First-principles data

Bi$_{3}$Ca$_{9}$N$_{2}$ (space group No. 164), neutral nitrogen vacancy, 28-atom host supercell; hybrid DFT (HSE06); density of states within about 0.4 eV of the Fermi level 0.396 states/eV per atom
MnAgSe$_{2}$ (space group No. 164), (11-20) slab, film thickness 3.8 Å; hybrid DFT (HSE06); net magnetic moment 1.00 μB per atom
PdCa$_{2}$ (space group No. 157), zinc at the palladium position (site 2 of 2), on 1 of 9 sublattice sites; hybrid DFT (HSE06); density of states within about 0.4 eV of the Fermi level 0.446 states/eV per atom
SrCaPdGa (space group Amm2), (110) surface, 10.7 Å film; HSEsol (remark: doubtful: it includes the strain energy of another functional's geometry); surface energy 0.73 J/m²
Cr$_{2}$Ag$_{2}$SiS$_{6}$ (space group No. 12); PET-OMat-S (machine-learned potential) (remark: not the ground state); shear modulus (Hill average) 19.86 GPa; Young's modulus (Hill average) 53.16 GPa; Poisson's ratio (Hill average) 0.338; longitudinal speed of sound in a polycrystal 4.538 km/s; transverse speed of sound in a polycrystal 2.245 km/s; elastic Debye temperature 273.3 K
CsCl-type ruthenium monosilicide, rhenium at the silicon position, on 1 of 16 sublattice sites; DFT (r2SCAN); density of states within about 0.4 eV of the Fermi level 0.201 states/eV per atom; spin polarisation near the Fermi level 10.27 %; net spin moment of the cell 2.308 μB; largest spin moment on one atom 1.507 μB
monoclinic W₂TiMoSe₈ (space group Cm), niobium-for-tungsten substitution (Nb_{W}) (site 2 of 2), substitution level 1/4; r²SCAN+D3(BJ); density of states within about 0.4 eV of the Fermi level 0.436 states/eV per atom
Pb$_{2}$AlNaO$_{6}$ (space group No. 146); hybrid DFT (HSE06); volume 12.1 Å³ per atom
Zn$_{5}$Pd$_{2}$Ir (space group No. 139); DFT (PBEsol); bulk modulus 167 GPa
FeCo2 (space group C2/m), (110) surface, 6.8 Å film; DFT (r2SCAN) (remark: doubtful: this method may have relaxed the cell to another structure than the given one); density of states within about 0.2 eV of the Fermi level 0.630 states/eV per atom; spin polarisation near the Fermi level -56.93 %; largest spin moment on one atom 3.178 μB
GdCuO3 (space group Pnma), (100) surface, 6.2 Å film; DFT (PBEsol); electron affinity 5.52 eV
HfAsP (space group No. 129), vanadium at the hafnium position, on 1 of 8 sublattice sites; hybrid DFT (HSE06); substitution energy 1.77 eV
PtNb$_{3}$S$_{8}$ (space group No. 164); GFN1-xTB (tight binding); density of states within about 0.4 eV of the Fermi level 0.943 states/eV per atom; highest zone-centre vibration of the computed cell 324.4 cm⁻¹
dialuminum triselenide (Al$_{2}$Se$_{3}$) (space group No. 44), (110) slab, film thickness 18.1 Å; BLYP; theoretical smallest direct gap 2.259 eV [experimental value: bulk Al2Se3 (wurtzite, P63mc): band gap 3.1 eV (298 K)]
HgRbF$_{2}$Br (space group No. 11), (110) slab, film thickness 11.7 Å; DFT (r2SCAN); theoretical smallest direct gap 2.906 eV
Y4Rh3Pd (space group P4/mmm), Ni substituting for Rh (site 3 of 3), 1 in 12; hybrid DFT (HSE06); density of states within about 0.4 eV of the Fermi level 0.454 states/eV per atom